First-principles data

r2SCAN+rVV10 run on CsTlSnSe3 [C2/m] finished: energy above hull = 5 meV/atom, cohesive energy = 3.24 eV/atom, density = 5.47 g/cm³, formation energy with spin-orbit coupling = -0.767 eV/atom